- Pb2MgSnSe4 in P2/m, +1.5% uniaxial strain along [010]: DFT (r2SCAN) lowest optical phonon at the zone centre (negative if imaginary) 27.84 cm⁻¹
- galena (lead sulfide): AFQMC bulk modulus 62 GPa; vs measured: bulk modulus = 59.3 GPa (galena)
- CdZn4O5 in R3m: hybrid DFT (HSE06) (remark: without LO-TO splitting) top optical phonon 593 cm-1
- K2LiScI2Br4 in I4/m, No. 87, +1.5% biaxial (110) strain at constant perpendicular cell length: rMS-RPBEl calculated smallest direct gap 3.324 eV
- Ga4Al2P3As3 in P-4m2: DD-RSH-CAM calculated smallest direct gap 2.106 eV
- B2AsP in P-4m2: CAM-B3LYP calculated smallest direct gap 4.977 eV
- magnesium boron nitride in P4/mmm, No. 123, -1.5% isotropic strain within the (001) plane: DFT (PBEsol) energy relative to the unstrained cell 4.487 meV/atom, mean in-plane stress, positive in tension -4.545 GPa
- Cu2SnS2Se in Cmc2_1, No. 36: DFT (r2SCAN) energy of formation -0.4 eV/atom